Simulation summary

Within r2SCAN+rVV10, trigonal Po3Te3YZr2 (#162) is found to have a formation energy of -1.0 eV per atom.
trigonal Mg2Zr3 intermetallic (#164) was studied in r²SCAN, where its formation energy equals 0.0 eV per atom.
Na3DyCl6 (C2) was studied in r2SCAN+rVV10, where its formation energy equals -2.4 eV per atom.
UO2(SO4) (P-1) was studied in r2SCAN+rVV10, where its formation energy equals -2.3 eV per atom. Experimentally, UO2(SO4) (phase not stated) has a formation enthalpy of -1888 kJ/mol (298 K).
Within r²SCAN, YBiO2Br2 (P21/m) is found to have a formation energy of -2.3 eV per atom.
tetragonal La2O2Se (#139) was studied in r²SCAN, where its formation energy equals -3.4 eV per atom.
LaNiGa (Pnma) was studied in r²SCAN, where its formation energy equals -0.6 eV per atom.
Within r²SCAN, orthorhombic Ba2IrPt2 intermetallic (#64) is found to have a formation energy of -0.7 eV per atom.